DFT results

formula, case, functional, remark, result
amorphous In-Ga oxide (In:Ga = 1:2), "O atom (bonded to 3 Ga; 2.84 Å from the defect) at an O vacancy holding one H (charge -1; as H on metal; the missing O was bonded to 2 In and 1 Ga; nearest metals Ga at 1.5 Å, In at 2.0 Å, In at 2.4 Å, Ga at 3.0 Å and Ga at 3.4 Å)", DFT-r2SCAN, "such values missed their lab check; a learned potential made the glass; metals trap two of the electrons, and in HSE06 such forms are almost never as stable as charge +1", quadrupole coupling C_Q of ¹⁷O 6.17 MHz; field-gradient asymmetry η 0.22
amorphous phase of In-Ga-Zn-O with 4:2:3 cation stoichiometry, "O atom (bonded to 3 In and 1 Zn; 3.06 Å from the defect) at an O vacancy holding one H (charge -1; as H on metal; the missing O was bonded to 2 In and 2 Ga; nearest metals In at 1.5 Å, Zn at 1.7 Å, In at 2.3 Å, Ga at 2.8 Å and Ga at 3.7 Å)", DFT-r2SCAN, "such values missed their lab check; a learned potential made the glass; metals trap two of the electrons, and in HSE06 such forms are almost never as stable as charge +1", quadrupole coupling C_Q of ¹⁷O 2.02 MHz; field-gradient asymmetry η 0.49
amorphous In-Ga-O with In:Ga = 1:1, "O atom (bonded to 2 In and 1 Ga; 3.47 Å from the defect) at interstitial H (charge -1; as H on metal; nearest metals Ga at 1.5 Å, In at 1.9 Å, In at 3.1 Å, Ga at 3.2 Å and Ga at 3.2 Å)", HSE06 on r2SCAN geometries, such values missed their lab check; a learned potential made the glass; usually not the lowest form at this charge, quadrupole coupling C_Q of ¹⁷O -5.05 MHz
non-crystalline In2O3, "O atom (bonded to 3 In; 3.74 Å from the defect) at interstitial H (charge -1; as a hydroxyl; nearest metals In at 2.4 Å, In at 2.5 Å, In at 2.6 Å, In at 2.8 Å and In at 3.1 Å)", HSE06 on r2SCAN geometries, "such values missed their lab check; a learned potential made the glass; the structure isn't a minimum in HSE06; metals trap two of the electrons, and in HSE06 such forms are almost never as stable as charge +1; includes a lasting rearrangement of the glass", quadrupole coupling C_Q of ¹⁷O 3.88 MHz
amorphous InGaZnO4, "O atom (bonded to 1 In and 3 Zn; 3.35 Å from the defect) at interstitial H (charge +1; as a hydroxyl; nearest metals Zn at 2.3 Å, Zn at 2.4 Å, Zn at 2.5 Å, In at 2.5 Å and In at 2.7 Å)", HSE06 on r2SCAN geometries, such values missed their lab check; a learned potential made the glass, quadrupole coupling C_Q of ¹⁷O -2.69 MHz
amorphous In-Zn oxide (In:Zn = 1:1), "O atom (of a hydroxyl; neighbours Zn at 2.14 Å (which has 4 O), In at 2.19 Å (5 O), In at 2.23 Å (6 O); H at 1.022 Å; 1.02 Å from the defect) at interstitial H (charge -1; as a hydroxyl; nearest metals Zn at 2.5 Å, In at 2.6 Å, In at 2.7 Å, Zn at 2.8 Å and In at 2.8 Å)", LAK on r2SCAN geometries, "such values missed their lab check; a learned potential made the glass; it may ionize in a larger cell; metals trap two of the electrons, and in HSE06 such forms are almost never as stable as charge +1; includes a lasting rearrangement of the glass", quadrupole coupling C_Q of ¹⁷O -2.93 MHz; field-gradient asymmetry η 0.72
amorphous phase of In-Ga-Zn-O with 5:1:3 cation stoichiometry, "O atom (bonded to 2 In and 1 Ga; 3.60 Å from the defect) at an O vacancy (charge 0; the missing O was bonded to 1 Ga and 2 Zn; nearest metals Ga at 1.6 Å, Zn at 1.7 Å, Zn at 1.8 Å, In at 3.0 Å and Ga at 3.4 Å)", LAK on r2SCAN geometries, "such values missed their lab check; a learned potential made the glass; the sign means little, as η is near 1", quadrupole coupling C_Q of ¹⁷O -4.25 MHz
amorphous In-Ga-Zn oxide (In:Ga:Zn = 1:2:1), "O atom (bonded to 1 In, 1 Ga and 1 Zn; 3.92 Å from the defect) at an O vacancy (charge +2; the missing O was bonded to 2 Ga and 1 Zn; nearest metals Zn at 2.2 Å, Ga at 2.3 Å, Ga at 2.3 Å, Ga at 3.0 Å and Ga at 3.2 Å)", HSE06 on r2SCAN geometries, such values missed their lab check; a learned potential made the glass, quadrupole coupling C_Q of ¹⁷O 4.72 MHz
non-crystalline Ga2O3, "O atom (bonded to 3 Ga; to 2 Ga without the defect; 2.27 Å from the defect) at interstitial H (charge -1; as H on metal; nearest metals Ga at 1.5 Å, Ga at 1.9 Å, Ga at 2.9 Å, Ga at 3.2 Å and Ga at 3.3 Å)", HSE06 on r2SCAN geometries, such values missed their lab check; a learned potential made the glass; usually not the lowest form at this charge, quadrupole coupling C_Q of ¹⁷O 5.85 MHz
amorphous In-Ga oxide (In:Ga = 3:1), "O atom (bonded to 4 In; 3.47 Å from the defect) at an O vacancy (charge 0; the missing O was bonded to 2 In and 2 Ga; nearest metals Ga at 1.8 Å, In at 1.9 Å, Ga at 2.2 Å, In at 2.7 Å and Ga at 3.3 Å)", LAK on r2SCAN geometries, "such values missed their lab check; a learned potential made the glass; it may ionize in a larger cell; the sign means little, as η is near 1", quadrupole coupling C_Q of ¹⁷O 1.19 MHz
amorphous phase of In-Ga-Zn-O with 2:1:2 cation stoichiometry, "O atom (bonded to 2 In, 1 Ga and 1 Zn at 1.97 to 2.25 Å), pristine structure from quench run 2", DFT-r2SCAN, such values missed their lab check; a learned potential made the glass, quadrupole coupling C_Q of ¹⁷O 2.66 MHz; field-gradient asymmetry η 0.69
amorphous Ga-Zn-O with Ga:Zn = 1:5, "O atom (bonded to 3 Zn; 3.91 Å from the defect) at interstitial H (charge -1; as a hydroxyl; nearest metals Zn at 2.4 Å, Zn at 2.4 Å, Zn at 2.4 Å, Ga at 2.9 Å and Zn at 2.9 Å)", HSE06 on r2SCAN geometries, "such values missed their lab check; a learned potential made the glass; metals trap two of the electrons, and in HSE06 such forms are almost never as stable as charge +1", quadrupole coupling C_Q of ¹⁷O 6.01 MHz